Computed values

formula, case, functional, remark, result
α-cristobalite SiO₂(101) with 4.9 Q³ silanols/nm², "C atom (in C9H17HfN2; bonded to H, 2 C and Hf; one of 5 alike) of the adsorbed product of the step O-H* + HfCp(NMe2)3 → O-Hf(C5H5)(NMe2)2* + HNMe2, at a coverage of 0.61/nm²", r2SCAN+rVV10, the product may have lower forms, internuclear distance of the carbon-hydrogen bond 1.08 Å; C-C bond distance 1.42 Å; internuclear distance of the carbon-hafnium bond 2.51 Å; height relative to the topmost heavy atom of the surface before adsorption 2.7 Å
pristine ruthenium (0001) substrate, "C atom (in C12H13Ru; bonded to H and 2 C, and to 2 Ru of the surface; one of 2 alike) of reacted (benzene)(1,3-cyclohexadiene)ruthenium (split into C12H13Ru (on Ru) and H (on Ru)), at a coverage of 0.99/nm²", r2SCAN+rVV10, other products may be lower, internuclear distance of the carbon-hydrogen bond 1.14 Å; C-C bond length (min) 1.45 Å; max. C-C bond distance 1.47 Å; length of the shortest bond from carbon to surface ruthenium 2.14 Å; length of the longest bond from carbon to surface ruthenium 2.36 Å; height relative to the topmost heavy atom of the surface before adsorption 1.9 Å
bare (001) surface of monoclinic HfO₂, "C atom (in C2H3O; bonded to 3 H and C) of reacted acetic acid (split into C2H3O (on Hf and O) and OH (on Hf)), at a coverage of 0.95/nm²", r2SCAN+rVV10, "the surface is metastable, as it has a lower form; other products may be lower", internuclear distance of the carbon-hydrogen bond 1.09 Å; C-C bond distance 1.49 Å; height relative to the topmost heavy atom of the surface before adsorption 2.3 Å